1. ScZrFe2RuAl (space group Cmc21, no. 36): r²SCAN volume 15.7 Å3/atom
2. Sr3Bi2Al2O3 (space group P-62c, no. 190): r2SCANh volume 24.9 Å3/atom